Computed values

Formula & Symmetry & Case & Functional & Remark & Si-29 contact hyperfine constant [MHz] & Anisotropic ²⁹Si hyperfine constant b (A∥ = a + 2b) [MHz] \\
\hline
diamond cubic elemental silicon & Fd-3m, #227 & osmium interstitial, charge +1, spin 1/2, about D2d symmetry, nucleus: Si with 4 Si at 2.36 to 2.40 Å and 1 Os at 2.71 Å, 2.71 Å from the atom with the most spin, mean of 4 alike & DFT-HSE06 & sensitive to the k-mesh; the isotropic part lacks core polarization & 4.15 & 0.39 \\